Compound & Space group & Functional & Remark & θD from the mean sound velocity [K] \\
\hline
Ag2HgGeSOTe2 & P1 & DFT-PBEsol & - & 141.6 \\
SnIn₂Pd₃Cu₃Sb & Pm & MACE-MPA-0 (machine-learned potential) & - & 200.2 \\
AlPdSrBa & R3m & DFT-PBEsol & - & 101.0 \\
MnFrBr₃ & P6₃/mmc & DFT-r2SCAN & not the ground state & 121.0 \\
In₃As₂Sb & Cmc2₁ & DFT-PBEsol & - & 217.4 \\
Al₅CuRh₆ & Cmmm & DFT-PBEsol & - & 500.2 \\
GaKSe₂ & C2/c & DFT-PBEsol & - & 162.0 \\
Zn₂CaCs₂Se₃S & Cm & DFT-r2SCAN & - & 212.5 \\
ZrPd3Hg4 & I4/mmm & DFT-r2SCAN & - & 162.4 \\
Zn₄Pd₄EuSrBa₂ & C2/m & MACE-MPA-0 (machine-learned potential) & - & 187.6 \\
Li₂RbKTe₂ & P4mm & DFT-r2SCAN & - & 191.9 \\
Ca2IrPtSn4 & Amm2 & DFT-r2SCAN & - & 248.2 \\
Ag₂SrGeS₄ & I222 & DFT-PBEsol & - & 231.6 \\
Al₃Ca₂Se₆ & C2/m & PET-MAD-S 1.6 (machine-learned potential) & - & 336.3 \\
In₃AlCd₂O₈ & R3̄m & DFT-r2SCAN & - & 407.4 \\
GaInAlScO₆ & R3 & SevenNet-0 (machine-learned potential) & - & 566.2 \\
ordered Cd₀.₈Hg₀.₂Te & I4̄m2 & DFT-PBEsol & - & 155.1 \\
Ta₂LiNaS₄ & P3̄m1 & DFT-PBEsol & - & 390.5 \\
ordered Sr₂Al₂.₅Ga₀.₅ & Amm2 & DFT-r2SCAN & - & 307.9 \\
RaAs₂O₆ & P3̄1m & DFT-PBEsol & - & 406.2 \\
MoV₆ & C2/m & DFT-PBEsol & - & 357.1 \\
Nb₂NaScO₇ & C2 & PET-OMat-S (machine-learned potential) & - & 392.7 \\
ordered Mg₀.₄Zn₀.₆O & C2 & DFT-r2SCAN & - & 459.3 \\
ordered Pd₄Te₀.₅Se₀.₅ & C2 & PET-OMAD-S (machine-learned potential) & - & 213.6 \\